crystal; space group; case; functional; remark; min. optical phonon freq. at Γ (imag. as negative) [cm⁻¹]
PtPdSi; F-43m, no. 216; -; rev-vdW-DF2; -; 173.6
WMoS2Se2; R3m, no. 160; at p = 3 GPa; PBE+D3(BJ); -; 40.27
Pb3S2Se; P-3m1; -; PBE; -; 31.77
1T-TaS2; P-3m1; at 2 GPa; PBE+D3(BJ); -; 235.6
HfNb4N5; I4/m, no. 87; -; PET-OMAD-S (machine-learned potential); -; 99.05
Ga6PAs2Sb3; P3m1; on the lattice of In6PAs2Sb3; r2SCAN; -; 33.02
GeSnO4; Cmmm, no. 65; -; PBEsol; -; 116.2
TiPb2NbO6; Pmm2, no. 25; -; MACE-MPA-0 (machine-learned potential); -; 34.25
fluorite-type TiH2; -; -; PBEsol; -; 1169
Pb2ScTaO6; P4/mmm, no. 123; same cell size and shape as Ba2ScTaO6; SevenNet-0 (machine-learned potential); -; -195.4
B3SbP4; P-4m2, no. 115; -; MACE-MPA-0 (machine-learned potential); -; -58.62
HfZr2NbO8; I-42m, no. 121; -; PET-OMat-S (machine-learned potential); -; 39.74
α-BiB3O6; -; -; PBE; -; 109.6
NaLaMn2O6; P4/mmm, no. 123; -; MACE-MPA-0 (machine-learned potential); not the ground state; 63.14
PaIr3; Pm-3m; +1.2% biaxial strain in the (001) plane; r2SCAN; -; 120.9
fluorite-type CoSi2; Fm-3m; +2% biaxial strain in the (001) plane; SevenNet-l3i5 (machine-learned potential); -; 276.2